Crystal & Symmetry & Case & Method & Result \\
\hline
AlLaS$_{3}$ & I$\bar{4}$m2 & on the lattice of LaAlSe3 & PBEsol & elastic constant C33 72.19 GPa; Poisson's ratio (Hill average) 0.254; longitudinal speed of sound in a polycrystal 4.729 km/s; transverse speed of sound in a polycrystal 2.714 km/s; elastic Debye temperature 291.9 K \\
wurtzite MgSe & P63mc & - & vdW-DF-cx & elastic constant C33 65.55 GPa; elastic constant C44 13.89 GPa; Poisson's ratio (Hill average) 0.359; longitudinal speed of sound in a polycrystal 4.508 km/s; transverse speed of sound in a polycrystal 2.116 km/s; elastic Debye temperature 236.3 K \\